First-principles data

With r2SCAN, we obtain for Zr4C2BiAs (space group P-6m2) a Bader volume averaged over Zr sites of 13.7 Å^3, a Bader volume averaged over C sites of 15.7 Å^3, a Bader volume averaged over Bi sites of 30.9 Å^3 and a Bader volume averaged over As sites of 23.9 Å^3.
Calculations on C10H10Cu3N4O12 (space group P2_1/c) with r²SCAN+rVV10 yield a Bader volume averaged over Cu sites of 10.5 Å^3, a Bader volume averaged over C sites of 7.3 Å^3, a Bader volume averaged over O sites of 15.3 Å^3, a Bader volume averaged over N sites of 10.7 Å^3 and a Bader volume averaged over H sites of 2.3 Å^3.
Calculations on BaCr2FeO8 (space group P-1) with r²SCAN+U yield a Bader volume averaged over Ba sites of 23.9 Å^3, a Bader volume averaged over Fe sites of 8.8 Å^3, a Bader volume averaged over Cr sites of 7.3 Å^3 and a Bader volume averaged over O sites of 16.3 Å^3.
Calculations on Al2B2Cr2Ir (space group Cmmm) with r2SCAN yield a Bader volume averaged over Cr sites of 10.2 Å^3, a Bader volume averaged over Ir sites of 24.7 Å^3, a Bader volume averaged over Al sites of 4.7 Å^3 and a Bader volume averaged over B sites of 9.4 Å^3.
With r2SCAN, we obtain for Ag2As2Sr (space group P4/nmm) a Bader volume averaged over Sr sites of 19.6 Å^3, a Bader volume averaged over Ag sites of 20.7 Å^3 and a Bader volume averaged over As sites of 25.1 Å^3.
With r²SCAN+rVV10, we obtain for CuRh2Sr4Zn (space group P-6m2) a Bader volume averaged over Sr sites of 35.2 Å^3, a Bader volume averaged over Rh sites of 33.1 Å^3, a Bader volume averaged over Cu sites of 21.7 Å^3 and a Bader volume averaged over Zn sites of 21.8 Å^3.
With r2SCAN, we obtain for Co3CuSc2 (space group R-3m) a Bader volume averaged over Sc sites of 11.0 Å^3, a Bader volume averaged over Co sites of 15.6 Å^3 and a Bader volume averaged over Cu sites of 15.6 Å^3.
Calculations on CoMgO12P4 (space group C2/c) with r²SCAN+U yield a Bader volume averaged over Mg sites of 4.7 Å^3, a Bader volume averaged over Co sites of 9.1 Å^3, a Bader volume averaged over P sites of 2.8 Å^3 and a Bader volume averaged over O sites of 15.6 Å^3.
Calculations on Sc4SiAsTe2 (space group P2/m) with r2SCAN yield a Bader volume averaged over Sc sites of 11.8 Å^3, a Bader volume averaged over Si sites of 31.6 Å^3, a Bader volume averaged over As sites of 31.4 Å^3 and a Bader volume averaged over Te sites of 36.9 Å^3.
Calculations on Ba3Nb2O18P4 (space group P-1) with r2SCAN yield a Bader volume averaged over Ba sites of 25.5 Å^3, a Bader volume averaged over Nb sites of 9.1 Å^3, a Bader volume averaged over P sites of 2.8 Å^3 and a Bader volume averaged over O sites of 16.7 Å^3.
With r2SCAN, we obtain for HfNbZr6 (space group Amm2) a Bader volume averaged over Hf sites of 23.5 Å^3, a Bader volume averaged over Zr sites of 21.2 Å^3 and a Bader volume averaged over Nb sites of 29.3 Å^3.
Calculations on BaMgHgF6 (space group Imma) with r2SCAN yield a Bader volume averaged over Ba sites of 24.7 Å^3, a Bader volume averaged over Mg sites of 4.3 Å^3, a Bader volume averaged over Hg sites of 17.4 Å^3 and a Bader volume averaged over F sites of 14.2 Å^3.
With r2SCAN, we obtain for CsF7Pb2 (space group Cmmm) a Bader volume averaged over Cs sites of 36.8 Å^3, a Bader volume averaged over Pb sites of 16.1 Å^3 and a Bader volume averaged over F sites of 16.5 Å^3.
With r2SCAN, we obtain for La3Y (space group I4/mmm) a Bader volume averaged over La sites of 37.5 Å^3 and a Bader volume averaged over Y sites of 32.7 Å^3.
With r2SCAN, we obtain for Cu11O24Y6 (space group P-1) a Bader volume averaged over Y sites of 11.9 Å^3, a Bader volume averaged over Cu sites of 9.2 Å^3 and a Bader volume averaged over O sites of 11.7 Å^3.
With r²SCAN+rVV10, we obtain for AgSiSr2 (space group R3m) a Bader volume averaged over Sr sites of 37.0 Å^3, a Bader volume averaged over Ag sites of 28.8 Å^3 and a Bader volume averaged over Si sites of 34.6 Å^3.